First-principles data

A substitutional Mo impurity at the In site neighboring F at an interstitial site in bixbyite In₂O₃ in Ia-3 (charge +1, spin 1/2, on the In site with 6 O at a mean 2.19 Å, about C1 symmetry, nucleus: Mo with 6 O at 1.85 to 2.18 Å and 1 F at 2.07 Å, part of the defect and with the most spin) was studied in DD-PBE0 on HSE06 geometries (remark: transition-metal guests' couplings missed their lab check; the orbital term is left out, and may be large), where its ⁹⁵Mo Fermi contact coupling equals 101 MHz and its anisotropic ⁹⁵Mo hyperfine constant b (A∥ = a + 2b) equals 34.8 MHz.
Mo on C's site in C in Fd-3m (charge 0, spin 1, about Td symmetry, nucleus: Mo with 12 C at 1.86 to 2.59 Å, part of the defect and with the most spin) was studied in r2SCAN on HSE06 geometries (remark: transition-metal guests' couplings missed their lab check; the orbital term is left out, and may be large), where its ⁹⁵Mo Fermi contact coupling equals 42.0 MHz and its anisotropic ⁹⁵Mo hyperfine constant b (A∥ = a + 2b) equals 0.00 MHz.